Computed values

compound & space group & system & functional & remark & result & expt. \\
\hline
CdLi$_2$SiTe$_4$ & #121 & - & SCAN & - & volume per atom 30 Å^3/atom & - \\
Fe2Pd3Ni & - & (100) film, about 12 Å thick ({112} on the underlying tetragonal axes), with Co for the outermost Fe & GGA-PBEsol & - & nearest-neighbor distance averaged over all atoms 2.520 Å; thickness between the outermost atoms 10.40 Å; d$_{NN}$ between a substituted site and the rest of the film 2.447 Å & - \\
AgLaSSrTe$_2$ (010) surface & #63 & 21.6 Å slab & HSE & - & calculated E$_g$ 1.8 eV & - \\
Ca$_2$CdI$_6$ & #12 & ultrathin sheet, layer count 2 & HSE06+D3 & - & calculated E$_g$ 3.7 eV & - \\
Au12CuIn3 & P4/mmm & neutral In-on-Au antisite (site 1 of 5), 32-atom cell & r²SCAN & doubtful & electronic DOS in a window of about ±0.4 eV centered on the Fermi energy 0.331 states/eV per atom & - \\
BeH$_2$ (110) surface & #122 & 11.1 Å slab & r2SCAN+rVV10 & - & electron affinity (EA) 3.4 eV & - \\
Ca$_4$PSn & #123 & $\mathrm{Ca_{Sn}}$[0], periodic cell with 24 atoms & r²SCAN & - & electronic DOS in a window of about ±0.4 eV centered on the Fermi energy 0.541 states/eV per atom & - \\
O$_2$Se & #92 & - & GGA-PBEsol & - & E$_{form}$ -0.7 eV atom⁻¹ & O2Se (P42/mbc): formation enthalpy -53.8 kcal/mol, or -0.778 eV/atom (298 K) \\
Sc6Se5S & C2/m & - & GGA-PBEsol & - & E$_{form}$ -1.8 eV atom⁻¹ & - \\
B$_2$Ba$_2$CoO$_6$ (100) surface & #12 & 8.3 Å slab & GGA-PBEsol & not the ground state & net magnetization 0.3 Bohr magnetons per atom & - \\
B$_7$PTa$_4$ & #65 & short dopant–dopant distance & HSE & - & electronic DOS in a window of about ±0.4 eV centered on the Fermi energy 0.308 states/eV per atom & - \\
BaMnP2O7 & P-1 & neutral P vacancy (site 1 of 2), 44-atom cell & HSE & - & calculated widest gap in the density of states around E$_F$ 2.253 eV; calculated gap between the highest occupied and lowest unoccupied levels 2.253 eV; M$_{tot}$ per cell 15 Bohr magnetons; largest local magnetic moment (spin contribution) 3.488 Bohr magnetons & - \\